First-principles data

formula	space group	system	functional	remark	smallest-magnitude principal value of the ²⁹Si hyperfine tensor [MHz]	²⁹Si hyperfine parameter A$_2$ (principal values ordered by magnitude) [MHz]	largest-magnitude principal component of A(²⁹Si) [MHz]
4H-SiC	-	O–Si complex (O$_\text{i}$–Si$_\text{C}$), 4H polytype, charge +1, spin 1/2, on the quasi-cubic site of C, about C1 symmetry, nucleus: Si with 1 O at 1.63 Å and 3 Si at 2.12 to 2.28 Å, part of the defect and with the most spin	DFT-HSE06	this charge is never the stable one; the isotropic part lacks core polarization	-3.54	-6.37	-168
α-quartz SiO$_2$	P3$_2$21, trigonal	Na–Al complex (Na$_\text{i}$–Al$_\text{Si}$), charge +1, spin 1/2, about C1 symmetry, nucleus: Si with 4 O at 1.59 to 1.68 Å, 1.68 Å from the atom with the most spin	DFT-HSE06	HSE06, which gave the structure, may spread the hole too far; the isotropic part lacks core polarization	23.1	24.7	25.4